Calculated properties

crystal, space group, method, result
Au6CuSnSr2, C2/m, r2SCAN, resistivity–mean free path product along the worst axis 41.8 ×10⁻¹⁶ Ω m²
Ge4NbNi2Zr, P4mm, r2SCAN, resistivity–mean free path product along the worst axis 38.6 ×10⁻¹⁶ Ω m²; transport spin polarization 20 %